Simulation summary

Crystal	Space group	System	Theory	Remark	Result
Pt2Mo-type VNi2	Immm, #71	-	DFT (PBEsol)	-	N(E) within ~0.2 eV of EF 0.852 states/eV per atom; mean carrier speed at the Fermi energy 3.502 10⁵ m/s
fcc platinum	-	(001) slab, 5.9 Å film	PBE+SOC	-	N(E) within ~0.2 eV of EF 1.796 states/eV per atom
WMoN2	Imm2, #44	(100) slab, 4.3 Å film	DFT (LDA)	-	N(E) within ~0.2 eV of EF 0.681 states/eV per atom
TaTiSi2	Cmmm	(100) surface, 7.1 Å film	PW91	doubtful	N(E) within ~0.2 eV of EF 0.718 states/eV per atom
TiNbSi2	Cmmm, #65	(010) slab, 4.5 Å film	DFT (PBEsol)	-	N(E) within ~0.2 eV of EF 0.633 states/eV per atom
YNbPd	-	(110) film, about 9 Å thick, with Au for the outermost Pd	vdW-DF-cx	-	N(E) within ~0.2 eV of EF 1.260 states/eV per atom
Ta	Im-3m	(110) surface, 20.9 Å film	DFT (PBE)	-	N(E) within ~0.2 eV of EF 1.358 states/eV per atom
Ca3Au	Pnma, #62	(100) slab, 7.8 Å film	DFT (PBE)	doubtful	N(E) within ~0.2 eV of EF 0.706 states/eV per atom
palladium diselenide (PdSe2)	Pa-3, #205	(100) slab, 9.3 Å film	DFT (PBEsol)	-	N(E) within ~0.2 eV of EF 0.408 states/eV per atom
MoSi2	-	(001) film, about 8 Å thick, with Al for the outermost Si	DFT (LDA)	-	N(E) within ~0.2 eV of EF 0.730 states/eV per atom
ZrVC2	R-3m, #166	-	DFT (r2SCAN)	-	N(E) within ~0.2 eV of EF 0.436 states/eV per atom; mean carrier speed at the Fermi energy 4.140 10⁵ m/s
NbRh	P4/mmm	(110) surface, 6.0 Å film	optB88-vdW	-	N(E) within ~0.2 eV of EF 1.075 states/eV per atom
titanium disulfide (TiS2)	P-3m1, #164	sheet, 3 layers	DFT (LDA)	doubtful	N(E) within ~0.2 eV of EF 0.175 states/eV per atom
SnSi4C3Ge2	R3m	(11-20) surface, 5.3 Å film	WC	-	N(E) within ~0.2 eV of EF 0.227 states/eV per atom
rocksalt hafnium carbide	-	(001) slab, 13.9 Å film	PW91	-	N(E) within ~0.2 eV of EF 0.129 states/eV per atom
W2CoB2	Immm, #71	-	DFT (PBE)	-	N(E) within ~0.2 eV of EF 0.478 states/eV per atom
ScTaMnCo	P4mm, #99	(110) slab, 10.8 Å film	DFT (PBEsol)	doubtful	N(E) within ~0.2 eV of EF 1.121 states/eV per atom
TiW	Cmmm, #65	(010) slab, 6.8 Å film	r²SCAN+rVV10	-	N(E) within ~0.2 eV of EF 1.487 states/eV per atom
gold (Au)	Fm-3m, #225	(001) slab, 6.1 Å film	rSCAN	-	N(E) within ~0.2 eV of EF 0.281 states/eV per atom
Lu	P63/mmc	(10-10) surface, 12.2 Å film	DFT (PBE)	-	N(E) within ~0.2 eV of EF 1.669 states/eV per atom
FeCo2	P-3m1, #164	(0001) slab, 12.1 Å film	DFT (PBE)	-	N(E) within ~0.2 eV of EF 1.270 states/eV per atom; spin polarisation in the vicinity of the Fermi level -58.01 %; maximum site-projected spin moment 2.374 μ_B
NbWS4	Cm	sheet, 2 layers	PBE+rVV10L	-	N(E) within ~0.2 eV of EF 0.463 states/eV per atom
AgZn3	P-6m2, #187	(11-20) slab, 4.3 Å film	DFT (PBE)	doubtful	N(E) within ~0.2 eV of EF 0.436 states/eV per atom
NiCuAl	I4mm, #107	(100) slab, 4.4 Å film	DFT (PBE)	doubtful	N(E) within ~0.2 eV of EF 0.557 states/eV per atom